DFT results

An O atom (of a hydroxyl; neighbours In at 2.08 Å (which has 6 O), In at 2.16 Å (5 O); H at 0.981 Å; 0.98 Å from the defect) at interstitial H (charge -1; as a hydroxyl; nearest metals Ga at 2.4 Å, Ga at 2.4 Å, In at 2.6 Å, In at 2.7 Å and In at 2.9 Å) in amorphous InGaZnO4 generated with a cooling rate of 3 K/ps was studied in DFT (r2SCAN) (remark: not checked against measurements; a learned potential made the glass; metals trap two of the electrons, and in HSE06 such forms are almost never as stable as charge +1; without the cell's charged background, about 0.2 eV higher per unit of positive charge; with the core hole its sign may differ), where its initial-state O 1s binding-energy shift (relative to its element's mean in the defect-free film) equals 0.33 eV and its initial-state O 1s binding-energy shift (relative to the same atom without the defect) equals 1.04 eV.